Computed values

Crystal  System  Functional  Remark  Minimum segregation energy over all sites, relative to a substitutional site in bulk RuAl (negative if bound) [eV]
Cu substituting for Al at the Σ3 (112)[1-10] symmetric tilt grain boundary in CsCl-type RuAl  one solute atom per 0.87 nm²  RPBE  not checked against measurements; a lower, rearranged form isn't counted  -0.34